Calculations on Ge3As2Sb (C2/m) (+1.5% biaxial strain in the (001) plane) with rev-vdW-DF2 yield an energy relative to the unstrained cell of 3.245 meV/atom and a mean in-plane stress, positive in tension of 1.411 GPa.
With MACE-MPA-0 (machine-learned potential), we obtain for TiCo5 (Cm) ((010) plane strained biaxially by +1.5%, remaining dimensions unchanged) an energy relative to the unstrained cell of 6.280 meV/atom and a mean in-plane stress, positive in tension of 5.585 GPa.
With PET-OMat-S (machine-learned potential), we obtain for HfZr3Ti4Ge4 (Amm2) ((010) in-plane biaxial strain of -3.6%) an energy relative to the unstrained cell of 45.96 meV/atom and a mean in-plane stress, positive in tension of -12.10 GPa.
Calculations on Hf2SnSe6 (C2/m) (+5.4% shear, axes [010] and [100]) with r2SCAN+rVV10 yield an energy relative to the unstrained cell of 5.231 meV/atom and a shear stress of 1.178 GPa.
With PBEsol, we obtain for SnGe5Se12 (C2) (-1% uniaxial strain along [100]) an energy relative to the unstrained cell of 0.243 meV/atom and a uniaxial stress, positive in tension of -0.240 GPa.
Calculations on Mg3Pd4Ga2 (P-3m1) ((0001) in-plane biaxial strain of +1.2%) with SOGGA (remark: doubtful) yield an energy relative to the unstrained cell of 3.370 meV/atom.
With CHGNet 0.3.0 (machine-learned potential), we obtain for Ta3VMn4Co8 (Pm-3m) (+0.5% biaxial strain in the (111) plane) an energy relative to the unstrained cell of 0.402 meV/atom and a mean in-plane stress, positive in tension of 0.998 GPa.
Calculations on In2Al5As6Sb (R3m) (-0.75% [1-100] uniaxial strain) with PBEsol yield an energy relative to the unstrained cell of 0.264 meV/atom and a uniaxial stress, positive in tension of -0.533 GPa.
With r²SCAN, we obtain for SnGe7C2 (I-4m2) (+1.5% uniaxial strain along [100]) an energy relative to the unstrained cell of 1.172 meV/atom and a uniaxial stress, positive in tension of 1.268 GPa.
Calculations on Y3Sc3Al2N8 (R3m) (+1.5% [1-100] uniaxial strain) with r²SCAN yield an energy relative to the unstrained cell of 2.157 meV/atom and a uniaxial stress, positive in tension of 3.825 GPa.
Calculations on YTa7O19 (yttrium heptatantalate) (P-6c2) ((0001) in-plane biaxial strain of +1.5%) with PET-OMAD-S+D3(BJ) (machine-learned potential) yield an energy relative to the unstrained cell of 7.164 meV/atom and a mean in-plane stress, positive in tension of 6.152 GPa.
With rev-vdW-DF2, we obtain for TiSn2S3Se3 (R3) (+1% [11-20] uniaxial strain) an energy relative to the unstrained cell of 0.582 meV/atom and a uniaxial stress, positive in tension of 0.827 GPa.
Calculations on gupeiite (triiron silicide) (+1.2% [001] uniaxial strain) with HSE06 (remark: doubtful) yield an energy relative to the unstrained cell of -11.58 meV/atom and a uniaxial stress, positive in tension of -5.787 GPa.
With PET-OMat-S (machine-learned potential), we obtain for Cs3RbSn4Bi4 (Cm) (-3% uniaxial strain along [001]) an energy relative to the unstrained cell of 2.003 meV/atom and a uniaxial stress, positive in tension of -0.492 GPa.
With EAM (force field), we obtain for Ti2PtAl3 (P63/mmc) ((0001) in-plane biaxial strain of +2%) an energy relative to the unstrained cell of 3.752 meV/atom and a mean in-plane stress, positive in tension of 1.805 GPa.
With r²SCAN, we obtain for HfTi3Si4 (Pmmm) (-3% uniaxial strain along [100], other dimensions held) an energy relative to the unstrained cell of 10.41 meV/atom and a uniaxial stress, positive in tension of -7.276 GPa.
Calculations on Cu2HgSnSe2S2 (Fmm2) (-1.6% biaxial strain in the (001) plane) with SevenNet-0 (machine-learned potential) yield an energy relative to the unstrained cell of 2.059 meV/atom and a mean in-plane stress, positive in tension of -0.886 GPa.
With PET-OMAD-S (machine-learned potential), we obtain for HfZrSi2C4 (P3m1) ((0001) in-plane biaxial strain of +4.5%) an energy relative to the unstrained cell of 47.79 meV/atom and a mean in-plane stress, positive in tension of 12.04 GPa.
Calculations on chalcopyrite cadmium silicon arsenide (+2% [001] uniaxial strain) with PET-OMAD-S (machine-learned potential) yield an energy relative to the unstrained cell of 1.581 meV/atom and a uniaxial stress, positive in tension of 1.068 GPa.
Calculations on CsNaBi2Ti4O12 (Amm2) ((001) in-plane biaxial strain of -1.5%) with MACE-MPA-0 (machine-learned potential) yield an energy relative to the unstrained cell of 3.758 meV/atom and a mean in-plane stress, positive in tension of -2.769 GPa.
With PET-OMAD-S (machine-learned potential), we obtain for MgTi2O4 (Cmcm) ((001) in-plane biaxial strain of -3%) an energy relative to the unstrained cell of 21.47 meV/atom and a mean in-plane stress, positive in tension of -12.41 GPa.
With r2SCAN+D3(BJ)-ATM, we obtain for tetragonal SiS2 (I-42d) (+3.6% shear strain between [110] and [001]) an energy relative to the unstrained cell of 3.541 meV/atom and a shear stress of 1.451 GPa.
With PET-OMat-S (machine-learned potential), we obtain for Magnéli phase W10O29 (+2.4% shear, axes [001] and [010]) (remark: doubtful: the cell isn't fully relaxed) an energy relative to the unstrained cell of 1.682 meV/atom and a shear stress of 1.545 GPa.
With r²SCAN, we obtain for Sr2Ag2PSb (P-6m2) (+1.5% biaxial strain in the (10-10) plane) an energy relative to the unstrained cell of 3.259 meV/atom and a mean in-plane stress, positive in tension of 1.358 GPa.
With PBEsol, we obtain for Cu2In2Te3S (C2) (+1.6% [001] uniaxial strain) an energy relative to the unstrained cell of 0.798 meV/atom and a uniaxial stress, positive in tension of 0.625 GPa.
Calculations on BaCuO2 (barium cuprate) (Cmmm) (+0.8% [010] uniaxial strain) with PET-MAD-S 1.6 (machine-learned potential) yield an energy relative to the unstrained cell of 0.670 meV/atom and a uniaxial stress, positive in tension of 1.735 GPa.
With r²SCAN, we obtain for Ruddlesden–Popper Sr4Ti3O10 (+4.5% shear, axes [110] and [001]) an energy relative to the unstrained cell of 7.284 meV/atom and a shear stress of 4.091 GPa.
Calculations on Sn4GeS4Se6 (P3m1) (+1.2% [0001] uniaxial strain) with rev-vdW-DF2 yield an energy relative to the unstrained cell of 0.145 meV/atom and a uniaxial stress, positive in tension of 0.287 GPa.
With PET-OMat-S (machine-learned potential), we obtain for HfCuIn (P-62m) ((0001) in-plane biaxial strain of +1%) an energy relative to the unstrained cell of 1.911 meV/atom and a mean in-plane stress, positive in tension of 1.455 GPa.
Calculations on Ti2Nb4Mo8AlAg (C2/m) (-1.6% uniaxial strain along [100]) with MACE-MPA-0 (machine-learned potential) yield an energy relative to the unstrained cell of 1.679 meV/atom and a uniaxial stress, positive in tension of -2.102 GPa.
With PET-MAD-S 1.6 (machine-learned potential), we obtain for Sr2CuO2I (R-3m) (-1.6% biaxial strain in the (0001) plane) an energy relative to the unstrained cell of 3.883 meV/atom and a mean in-plane stress, positive in tension of -1.655 GPa.
Calculations on SrIr2Si2 (I4/mmm) (-3% [100] uniaxial strain) with PET-OMAD-S (machine-learned potential) yield an energy relative to the unstrained cell of 10.95 meV/atom and a uniaxial stress, positive in tension of -6.349 GPa.